Calculated properties

Task: estimate the r²SCAN+SOC result for Mg2Sc2Pd3Pt9 (space group Fmm2, No. 42).
Answer: calculated energy gap 0.00 eV

Q: What does PBEsol give for In3GaAl3N7 (space group R3m, No. 160)?
A: The calculated energy gap is 0.50 eV.

Q: What does HSE12 give for As3N5 (space group C2/c) (at 10 GPa) (remark: doubtful: the cell's symmetry or starting geometry may have kept it from a lower structure)?
A: The calculated energy gap is 3.30 eV.

Task: estimate the r²SCAN+rVV10 result for CdPb2O2Cl2 (space group C2/m, No. 12).
Answer: calculated energy gap 2.71 eV

Task: estimate the HSE06 result for TlAlPo2 (space group I4/mcm, No. 140) (+3% biaxial strain in the (001) plane).
Answer: calculated energy gap 0.55 eV

Task: estimate the HSE06 result for Pb2Zr3O8 (space group C2/m, No. 12) (+1.5% biaxial strain in the (010) plane, other dimensions held).
Answer: calculated energy gap 4.59 eV

Q: What does PBEsol give for Na2SO3 (space group P21/c, No. 14)?
A: The calculated energy gap is 4.90 eV.

Task: estimate the HSE06 result for GaAl2BN4 (space group P2/m).
Answer: calculated energy gap 3.07 eV

Task: estimate the HSE06+D3(BJ) result for C4H8N10O8 (space group P-1, No. 2) (+1.6% biaxial strain in the (010) plane, other dimensions held).
Answer: calculated energy gap 3.74 eV

Q: What does HSE06 give for Li2Pb2Se3 (space group C2/m, No. 12) (on the lattice of Li2Sn2Se3)?
A: The calculated energy gap is 0.59 eV.

Task: estimate the PBEsol0 result for chalcopyrite CdSiAs2 (at 1 GPa).
Answer: calculated energy gap 2.10 eV
Measurements on CdSiAs2 (chalcopyrite, I-42d) at ambient pressure find a band gap of 1.55 eV.

Task: estimate the WC result for Hg2SnS2Te (space group I4/mmm, No. 139).
Answer: calculated energy gap 0.00 eV

Task: estimate the HISS result for K5AgO2Se (space group P4/mmm, No. 123) (+2% uniaxial strain along [001], other dimensions held).
Answer: calculated energy gap 3.25 eV

Task: estimate the HSE06 result for PuGa (space group I4/mmm, No. 139).
Answer: calculated energy gap 0.00 eV

Q: What does HSE06 give for ScNiO3 (space group R-3c, No. 167)?
A: The calculated energy gap is 0.00 eV.

Q: What does HSE06+D3(BJ) give for Ti3VS3Se5 (space group P3m1, No. 156)?
A: The calculated energy gap is 0.00 eV.

Task: estimate the HSE06 result for Sr2CoO2Cl2 (space group I4/mmm, No. 139) (remark: doubtful).
Answer: calculated energy gap 1.63 eV

Task: estimate the r²SCAN+D4 result for C6H6S6 (space group P21/c, No. 14).
Answer: calculated energy gap 2.54 eV

Task: estimate the r2SCAN result for Sc6RuSe2 (space group P-62m, No. 189) (at 6 GPa).
Answer: calculated energy gap 0.00 eV

Task: estimate the SOGGA11-X result for Si5Ge6C (space group P3m1) (-1.5% uniaxial strain along [0001]) (remark: doubtful).
Answer: calculated energy gap 0.78 eV

Q: What does r2SCAN give for ordered SrTe0.5Se0.5 (space group P4/mmm, No. 123) (remark: doubtful)?
A: The calculated energy gap is 1.25 eV.

Task: estimate the vdW-DF3-opt1 result for Zr7W6O30 (space group P3, No. 143).
Answer: calculated energy gap 0.00 eV

Q: What does r²SCAN-L give for Pb2Cd3SeTe4 (space group I4mm, No. 107)?
A: The calculated energy gap is 0.00 eV.

Task: estimate the PBEsol+DMFT result for Ti2S3 (space group R-3c, No. 167).
Answer: calculated energy gap 0.00 eV

Q: What does evGW0@PBEsol give for MgCdSeTe (space group R3m, No. 160)?
A: The calculated energy gap is 1.94 eV.

Q: What does PBEsol give for ScPtCuZn (space group F-43m, No. 216)?
A: The calculated energy gap is 0.00 eV.

Q: What does PBEsol give for AgFe2GaTe4 (space group C2, No. 5)?
A: The calculated energy gap is 0.00 eV.

Q: What does HSE06+D3(BJ) give for C4H10N12O8 (space group C2/c, No. 15) (at 3 GPa)?
A: The calculated energy gap is 4.14 eV.

Task: estimate the r²SCANh result for ZrS2 (space group Fd-3m, No. 227).
Answer: calculated energy gap 1.30 eV
When ZrS2 (P-3m1) is measured, the band gap is 1.7 eV.

Task: estimate the HSE06 result for K4NiO4 (space group C2/m, No. 12) (spins alternating (110) planes).
Answer: calculated energy gap 1.56 eV

Task: estimate the HSE06+D3(BJ) result for C4Te6 (space group P21/c, No. 14) (at 2 GPa).
Answer: calculated energy gap 0.37 eV

Task: estimate the HSE06 result for NbV2W9 (space group Immm, No. 71) (+3.6% shear strain between [010] and [001]).
Answer: calculated energy gap 0.00 eV